DFT results

Calculations on the (110) surface of rock-salt NaCl [Fm-3m] (10.1 Å film) with PBE0@PBE yield a computed bandgap of 6.3 eV. As measured, bulk NaCl (Fm-3m) has a band gap of 8.72 eV (from Wannier series limit, n=1 and 2 lines, optical exciton series).
Calculations on cubic Nb3W(110) surface [Fm-3m] (4.6 Å slab) with PW91 yield a computed bandgap of 0.0 eV.